First-principles data

1. La3Pd4Ge4 (Immm, no. 71): DFT (r2SCAN) compression modulus 101 GPa
2. HgTcF6 (P4/m): r²SCAN with spin-orbit coupling, self-consistent magnetic anisotropy constant K (r²SCAN, self-consistent) -0.14 MJ/m³, MCA energy per magnetic atom calculated self-consistently with r²SCAN -0.125 meV
3. Ca2CuUO6 (P2/m, no. 10): r²SCAN+U E_form -2.8 eV/atom
4. NiTeO4 (I41md, no. 109): PBE+U cell volume per atom 12 Å³ per atom
5. SrCoCl4 (I41/a, no. 88): r²SCAN+U net spin moment 0.0 Bohr magnetons per atom
6. Ag2GaBS4 (I-4, no. 82): r²SCANh cell volume per atom 19 Å³ per atom
7. CaPt2AuGe (P4/nmm): DFT (PBE) density 11.89 g cm⁻³, E_compound − E_competing phases 46 meV/atom, cohesive energy 4.60 eV/atom, total DOS at the Fermi energy 0.46 per eV per atom
8. HgPdV2S4 (C2/m, no. 12): DFT (PBEsol) E_form -0.7 eV/atom
9. CsLiAuSCl (Pnma, no. 62): hybrid DFT (HSE06) computed band gap 3.4 eV
10. CsCdScSe2S (Cmcm, no. 63): r²SCAN+rVV10 cell volume per atom 28 Å³ per atom
11. Cs4TaSbCl12 (P4/mmm, no. 123): hybrid DFT (HSE06) computed band gap 1.1 eV
12. TiICl2 (P1): r²SCAN+U cell volume per atom 32 Å³ per atom